Simulation summary

Task: estimate the DFT (r2SCAN) result for AlCdLiTe₃ (No. 8).
Answer: formation energy -0.74 eV per atom